Simulation summary

[PET-MAD-S 1.6 (machine-learned potential)] Ge5C [P-62m], -1% biaxial strain in the (0001) plane: E_strain = 2.579 meV per atom, average in-plane normal stress (+ tensile, − compressive) = -2.272 GPa
[PBE] ordered ZrSe1.5S0.5, 2D sheet: ionization potential = 5.64 eV
[PBE] IrCo2 [Immm]: density of states within about 0.4 eV of the Fermi energy = 1.442 states/eV per atom, maximum site-projected spin moment = 1.238 Bohr magnetons
[PBEsol] Cu3GaN [Pm-3m]: enthalpy of formation = 0.27 eV atom⁻¹
[LDA] PtSeTe [P-6m2]: calculated energy band gap = 0.00 eV
[GFN1-xTB (tight binding)] zinc-blende GaN, +0.8% uniaxial strain along [001]: E_strain = 0.262 meV per atom, uniaxial normal stress (compression negative) = 0.820 GPa
[PBE] ordered Ta0.5Nb0.5P [Fmm2]: density of states within about 0.4 eV of the Fermi energy = 0.246 states/eV per atom, energy relative to the Pmm2 ordering = 0.369 meV per atom
[PBEsol] LaYSc2O6 [P3m1]: enthalpy of formation = -3.48 eV atom⁻¹